DFT results

Calculations on Mo substituting for Co at the Si-terminated CoSi2(111)/bilayer graphene coincidence interface (one solute atom per 1.10 nm², matched at 3:7 surface cells, rotated by 10.9°, graphene strained by 0.1% and 0.1%) with r²SCAN+rVV10 (remark: not checked against measurements; an idealized interface, with no sites tried inside the graphene; a lower, rearranged form isn't counted) yield a free-surface segregation energy from its most stable form, off the lattice sites beside an empty Co site, in bulk CoSi2 (negative if bound) (solute on the CoSi2 fracture surface) of -0.70 eV. Calculations on Zr_Co at the Si-terminated CoSi2(111)/Ta-terminated WC-type TaN(0001) coincidence interface (one solute atom per 0.86 nm², matched at 7:12 surface cells, rotated by 10.9°, TaN strained by -2.2% and -2.2%) with r2SCAN meta-GGA (remark: not checked against measurements; an idealized interface, with no sites tried inside the TaN; the conductor would break within itself first) yield a free-surface segregation energy from its most stable form, off the lattice sites beside an empty Co site, in bulk CoSi2 (negative if bound) (solute on the TaN fracture surface) of -1.52 eV.